1. rubidium thallium zinc bromide (RbTlZnBr4) in P2_1/m, monoclinic: r²SCAN+rVV10 shifted to the HSE06 gap threshold energy for direct absorption of 1 per micrometer 4.88 eV, calculated energy difference ΔE (absorption onset minus band gap) 0.13 eV, threshold energy for direct absorption of 10 per micrometer 5.14 eV, direct contribution to the absorption coefficient at 589 nm 0.00 per μm, ideal solar conversion efficiency of a 0.5 micron thick PV cell without phonon-assisted absorption 0.0 %
2. Lu(ClO4)3·3H2O in P-1, triclinic: r²SCAN+rVV10 shifted to the HSE06 gap threshold energy for direct absorption of 1 per micrometer 8.26 eV, calculated energy difference ΔE (absorption onset minus band gap) 0.37 eV, threshold energy for direct absorption of 10 per micrometer 8.73 eV, direct contribution to the absorption coefficient at 589 nm 0.00 per μm, ideal solar conversion efficiency of a 0.5 micron thick PV cell without phonon-assisted absorption 0.0 %
3. ClORb3 in Pnma, orthorhombic: r²SCAN+rVV10 shifted to the HSE06 gap threshold energy for direct absorption of 1 per micrometer 2.94 eV, calculated energy difference ΔE (absorption onset minus band gap) 0.29 eV, threshold energy for direct absorption of 10 per micrometer 4.40 eV, direct contribution to the absorption coefficient at 589 nm 0.00 per μm, ideal solar conversion efficiency of a 0.5 micron thick PV cell without phonon-assisted absorption 4.7 %
4. As2O8Rb3Y in P-3m1, trigonal: r²SCAN shifted to the HSE06 gap threshold energy for direct absorption of 1 per micrometer 6.66 eV, calculated energy difference ΔE (absorption onset minus band gap) 0.89 eV, threshold energy for direct absorption of 10 per micrometer 7.01 eV, direct contribution to the absorption coefficient at 589 nm 0.00 per μm, ideal solar conversion efficiency of a 0.5 micron thick PV cell without phonon-assisted absorption 0.0 %
5. C20H16Br2CuN8O8 in P-1, triclinic: r²SCAN+rVV10 shifted to the HSE06 gap threshold energy for direct absorption of 1 per micrometer 3.71 eV, calculated energy difference ΔE (absorption onset minus band gap) 0.75 eV, threshold energy for direct absorption of 10 per micrometer 4.53 eV, direct contribution to the absorption coefficient at 589 nm 0.00 per μm, ideal solar conversion efficiency of a 0.5 micron thick PV cell without phonon-assisted absorption 0.5 %
6. BiHfTaO6 in P-31c: r²SCAN shifted to the HSE06 gap with spin–orbit coupling threshold energy for direct absorption of 1 per micrometer 3.39 eV, calculated energy difference ΔE (absorption onset minus band gap) 0.40 eV, threshold energy for direct absorption of 10 per micrometer 4.11 eV, direct contribution to the absorption coefficient at 589 nm 0.00 per μm, ideal solar conversion efficiency of a 0.5 micron thick PV cell without phonon-assisted absorption 1.5 %
7. MnO8P2Ti in P2_1/m, monoclinic: r²SCAN+U shifted to the HSE06 gap threshold energy for direct absorption of 1 per micrometer 2.93 eV, calculated energy difference ΔE (absorption onset minus band gap) 0.03 eV, threshold energy for direct absorption of 10 per micrometer 3.11 eV, direct contribution to the absorption coefficient at 589 nm 0.00 per μm, ideal solar conversion efficiency of a 0.5 micron thick PV cell without phonon-assisted absorption 4.5 %
8. Na4O5Se in P-1, triclinic: r²SCAN shifted to the HSE06 gap threshold energy for direct absorption of 1 per micrometer 4.27 eV, calculated energy difference ΔE (absorption onset minus band gap) 0.89 eV, threshold energy for direct absorption of 10 per micrometer 4.98 eV, direct contribution to the absorption coefficient at 589 nm 0.00 per μm, ideal solar conversion efficiency of a 0.5 micron thick PV cell without phonon-assisted absorption 0.1 %
9. FHNiO in R3m, rhombohedral: r²SCAN+U+rVV10 shifted to the HSE06 gap threshold energy for direct absorption of 1 per micrometer 5.76 eV, calculated energy difference ΔE (absorption onset minus band gap) 0.38 eV, threshold energy for direct absorption of 10 per micrometer 6.59 eV, direct contribution to the absorption coefficient at 589 nm 0.00 per μm, ideal solar conversion efficiency of a 0.5 micron thick PV cell without phonon-assisted absorption 0.0 %
10. C13H11CuNO4 in Cc, monoclinic: r²SCAN+rVV10 shifted to the HSE06 gap threshold energy for direct absorption of 1 per micrometer 3.26 eV, calculated energy difference ΔE (absorption onset minus band gap) 0.18 eV, threshold energy for direct absorption of 10 per micrometer 3.60 eV, direct contribution to the absorption coefficient at 589 nm 0.00 per μm, ideal solar conversion efficiency of a 0.5 micron thick PV cell without phonon-assisted absorption 2.0 %
11. CsUNpO6 in Imma: r²SCAN shifted to the HSE06 gap threshold energy for direct absorption of 1 per micrometer 3.00 eV, calculated energy difference ΔE (absorption onset minus band gap) 0.12 eV, threshold energy for direct absorption of 10 per micrometer 3.59 eV, direct contribution to the absorption coefficient at 589 nm 0.00 per μm, ideal solar conversion efficiency of a 0.5 micron thick PV cell without phonon-assisted absorption 3.3 %
12. Lu3Y13O24 in C2: r²SCAN shifted to the HSE06 gap threshold energy for direct absorption of 1 per micrometer 5.70 eV, calculated energy difference ΔE (absorption onset minus band gap) 0.10 eV, threshold energy for direct absorption of 10 per micrometer 6.48 eV, direct contribution to the absorption coefficient at 589 nm 0.00 per μm, ideal solar conversion efficiency of a 0.5 micron thick PV cell without phonon-assisted absorption 0.0 %
13. CsSb2F7 in C2/c: r²SCAN shifted to the HSE06 gap threshold energy for direct absorption of 1 per micrometer 6.09 eV, calculated energy difference ΔE (absorption onset minus band gap) 0.44 eV, threshold energy for direct absorption of 10 per micrometer 6.23 eV, direct contribution to the absorption coefficient at 589 nm 0.00 per μm, ideal solar conversion efficiency of a 0.5 micron thick PV cell without phonon-assisted absorption 0.0 %
14. B2Li4MnO6 in Pnnm, orthorhombic: r²SCAN+U shifted to the HSE06 gap threshold energy for direct absorption of 1 per micrometer 5.92 eV, calculated energy difference ΔE (absorption onset minus band gap) 1.01 eV, threshold energy for direct absorption of 10 per micrometer 6.92 eV, direct contribution to the absorption coefficient at 589 nm 0.00 per μm, ideal solar conversion efficiency of a 0.5 micron thick PV cell without phonon-assisted absorption 0.0 %
15. CaSeO3 in P21/m: r²SCAN shifted to the HSE06 gap threshold energy for direct absorption of 1 per micrometer 4.83 eV, calculated energy difference ΔE (absorption onset minus band gap) 0.02 eV, threshold energy for direct absorption of 10 per micrometer 5.38 eV, direct contribution to the absorption coefficient at 589 nm 0.00 per μm, ideal solar conversion efficiency of a 0.5 micron thick PV cell without phonon-assisted absorption 0.0 %
16. CsRb2K3Cl6 in C2/m: r²SCAN+rVV10 shifted to the HSE06 gap threshold energy for direct absorption of 1 per micrometer 6.41 eV, calculated energy difference ΔE (absorption onset minus band gap) 0.03 eV, threshold energy for direct absorption of 10 per micrometer 7.19 eV, direct contribution to the absorption coefficient at 589 nm 0.00 per μm, ideal solar conversion efficiency of a 0.5 micron thick PV cell without phonon-assisted absorption 0.0 %
17. C2H8CuMoN2O4 in P2_1/c, monoclinic: r²SCAN+rVV10 shifted to the HSE06 gap threshold energy for direct absorption of 1 per micrometer 4.45 eV, calculated energy difference ΔE (absorption onset minus band gap) 0.51 eV, threshold energy for direct absorption of 10 per micrometer 5.75 eV, direct contribution to the absorption coefficient at 589 nm 0.00 per μm, ideal solar conversion efficiency of a 0.5 micron thick PV cell without phonon-assisted absorption 0.0 %
18. Cs3Ca2I7 in I4/mmm: r²SCAN shifted to the HSE06 gap with spin–orbit coupling threshold energy for direct absorption of 1 per micrometer 4.93 eV, calculated energy difference ΔE (absorption onset minus band gap) 0.38 eV, threshold energy for direct absorption of 10 per micrometer 5.18 eV, direct contribution to the absorption coefficient at 589 nm 0.00 per μm, ideal solar conversion efficiency of a 0.5 micron thick PV cell without phonon-assisted absorption 0.0 %
19. FrK4F5 in C2/m: r²SCAN shifted to the HSE06 gap threshold energy for direct absorption of 1 per micrometer 7.59 eV, calculated energy difference ΔE (absorption onset minus band gap) 0.18 eV, threshold energy for direct absorption of 10 per micrometer 8.27 eV, direct contribution to the absorption coefficient at 589 nm 0.00 per μm, ideal solar conversion efficiency of a 0.5 micron thick PV cell without phonon-assisted absorption 0.0 %
20. C9H10O2 in P2_1, monoclinic: r²SCAN+rVV10 shifted to the HSE06 gap threshold energy for direct absorption of 1 per micrometer 5.10 eV, calculated energy difference ΔE (absorption onset minus band gap) 0.01 eV, threshold energy for direct absorption of 10 per micrometer 5.25 eV, direct contribution to the absorption coefficient at 589 nm 0.00 per μm, ideal solar conversion efficiency of a 0.5 micron thick PV cell without phonon-assisted absorption 0.0 %
21. Co4(C2O4)(PO4)2·2H2O in P21/c: r²SCAN+U+rVV10 shifted to the HSE06 gap threshold energy for direct absorption of 1 per micrometer 4.38 eV, calculated energy difference ΔE (absorption onset minus band gap) 0.12 eV, threshold energy for direct absorption of 10 per micrometer 5.65 eV, direct contribution to the absorption coefficient at 589 nm 0.00 per μm, ideal solar conversion efficiency of a 0.5 micron thick PV cell without phonon-assisted absorption 0.0 %
22. cesium neptunium bromide (Cs3NpBr6) in P2_1/c, monoclinic: r²SCAN+rVV10 shifted to the HSE06 gap threshold energy for direct absorption of 1 per micrometer 4.87 eV, calculated energy difference ΔE (absorption onset minus band gap) 1.07 eV, threshold energy for direct absorption of 10 per micrometer 5.09 eV, direct contribution to the absorption coefficient at 589 nm 0.00 per μm, ideal solar conversion efficiency of a 0.5 micron thick PV cell without phonon-assisted absorption 0.0 %
23. Ca3Ge5O14Zn in P321, trigonal: r²SCAN shifted to the HSE06 gap threshold energy for direct absorption of 1 per micrometer 5.15 eV, calculated energy difference ΔE (absorption onset minus band gap) 0.62 eV, threshold energy for direct absorption of 10 per micrometer 6.13 eV, direct contribution to the absorption coefficient at 589 nm 0.00 per μm, ideal solar conversion efficiency of a 0.5 micron thick PV cell without phonon-assisted absorption 0.0 %
24. strontium beryllium nitride (SrBe2N2) in I4/mcm, tetragonal: r²SCAN shifted to the HSE06 gap threshold energy for direct absorption of 1 per micrometer 4.02 eV, calculated energy difference ΔE (absorption onset minus band gap) 0.95 eV, threshold energy for direct absorption of 10 per micrometer 4.16 eV, direct contribution to the absorption coefficient at 589 nm 0.00 per μm, ideal solar conversion efficiency of a 0.5 micron thick PV cell without phonon-assisted absorption 1.1 %
25. strontium niobium oxynitride (SrNbO2N) in P4mm, tetragonal: r²SCAN shifted to the HSE06 gap threshold energy for direct absorption of 1 per micrometer 3.62 eV, calculated energy difference ΔE (absorption onset minus band gap) 0.62 eV, threshold energy for direct absorption of 10 per micrometer 4.92 eV, direct contribution to the absorption coefficient at 589 nm 0.00 per μm, ideal solar conversion efficiency of a 0.5 micron thick PV cell without phonon-assisted absorption 0.6 %
26. C4H12AlN in P2_1/c, monoclinic: r²SCAN+rVV10 shifted to the HSE06 gap threshold energy for direct absorption of 1 per micrometer 6.69 eV, calculated energy difference ΔE (absorption onset minus band gap) 0.19 eV, threshold energy for direct absorption of 10 per micrometer 7.14 eV, direct contribution to the absorption coefficient at 589 nm 0.00 per μm, ideal solar conversion efficiency of a 0.5 micron thick PV cell without phonon-assisted absorption 0.0 %
27. 6H-BaO3Tc in P6_3/mmc, hexagonal: r²SCAN shifted to the HSE06 gap threshold energy for direct absorption of 1 per micrometer 3.03 eV, calculated energy difference ΔE (absorption onset minus band gap) 0.14 eV, threshold energy for direct absorption of 10 per micrometer 3.09 eV, direct contribution to the absorption coefficient at 589 nm 0.00 per μm, ideal solar conversion efficiency of a 0.5 micron thick PV cell without phonon-assisted absorption 4.1 %
28. C18H20N4NiO6 in P-1: r²SCAN+rVV10 shifted to the HSE06 gap threshold energy for direct absorption of 1 per micrometer 4.82 eV, calculated energy difference ΔE (absorption onset minus band gap) 0.33 eV, threshold energy for direct absorption of 10 per micrometer 5.26 eV, direct contribution to the absorption coefficient at 589 nm 0.00 per μm, ideal solar conversion efficiency of a 0.5 micron thick PV cell without phonon-assisted absorption 0.0 %
29. francium niobium fluoride (Fr3NbF8) in I-42m, tetragonal: r²SCAN shifted to the HSE06 gap threshold energy for direct absorption of 1 per micrometer 6.61 eV, calculated energy difference ΔE (absorption onset minus band gap) 0.50 eV, threshold energy for direct absorption of 10 per micrometer 7.39 eV, direct contribution to the absorption coefficient at 589 nm 0.00 per μm, ideal solar conversion efficiency of a 0.5 micron thick PV cell without phonon-assisted absorption 0.0 %
30. Ca4EuO(BO3)3 in Cm: r²SCAN shifted to the HSE06 gap threshold energy for direct absorption of 1 per micrometer 3.57 eV, calculated energy difference ΔE (absorption onset minus band gap) 0.09 eV, threshold energy for direct absorption of 10 per micrometer 5.97 eV, direct contribution to the absorption coefficient at 589 nm 0.00 per μm, ideal solar conversion efficiency of a 0.5 micron thick PV cell without phonon-assisted absorption 0.7 %
31. ClF4Fr in C2/c, monoclinic: r²SCAN shifted to the HSE06 gap threshold energy for direct absorption of 1 per micrometer 5.81 eV, calculated energy difference ΔE (absorption onset minus band gap) 0.09 eV, threshold energy for direct absorption of 10 per micrometer 6.59 eV, direct contribution to the absorption coefficient at 589 nm 0.00 per μm, ideal solar conversion efficiency of a 0.5 micron thick PV cell without phonon-assisted absorption 0.0 %
32. AsGaO6Sn in P-31c, trigonal: r²SCAN shifted to the HSE06 gap threshold energy for direct absorption of 1 per micrometer 3.26 eV, calculated energy difference ΔE (absorption onset minus band gap) 0.14 eV, threshold energy for direct absorption of 10 per micrometer 5.60 eV, direct contribution to the absorption coefficient at 589 nm 0.00 per μm, ideal solar conversion efficiency of a 0.5 micron thick PV cell without phonon-assisted absorption 2.2 %